DFT results

When Ti$_3$VSb$_2$(PO$_4$)$_6$ (R3, no. 146) is calculated with r2SCAN+U, the formation enthalpy is -2.51 eV per atom.
When La$_4$SiAsTe$_2$ (P2/m, no. 10) is calculated with r2SCAN+rVV10, the formation enthalpy is -1.65 eV per atom.
We ran r2SCAN meta-GGA on Ba$_2$Co$_3$N$_2$ (Cmce, no. 64) and found that its formation enthalpy is -0.39 eV per atom.
When TaNb$_{14}$Rh (P4/mmm, no. 123) is calculated with r2SCAN meta-GGA, the formation enthalpy is -0.09 eV per atom.
We ran r2SCAN meta-GGA on MnFeCo$_2$ (P4/mmm, no. 123) and found that its formation enthalpy is -0.20 eV per atom.
We ran r2SCAN meta-GGA on Li$_3$MnPu$_2$S$_6$ (C2/m, no. 12) and found that its formation enthalpy is -1.66 eV per atom.
When Mg$_2$TiIr$_5$Si$_2$ (P4/mbm, no. 127) is calculated with r2SCAN meta-GGA, the formation enthalpy is -0.68 eV per atom.
We ran r2SCAN meta-GGA on NbFeRhPt (Pmmm, no. 47) and found that its formation enthalpy is -0.48 eV per atom.
When La$_5$AuS$_4$ (C2/m, no. 12) is calculated with r2SCAN+rVV10, the formation enthalpy is -2.10 eV per atom.
We ran r2SCAN meta-GGA on Y$_3$Fe$_8$Al (R3m, no. 160) and found that its formation enthalpy is 0.00 eV per atom.
We ran r2SCAN meta-GGA on Ca$_8$NiPd$_2$ (Cm, no. 8) and found that its formation enthalpy is -0.23 eV per atom.
When Ba$_2$In$_2$Bi$_2$Sb (C2/m, no. 12) is calculated with r2SCAN+rVV10, the formation enthalpy is -0.65 eV per atom.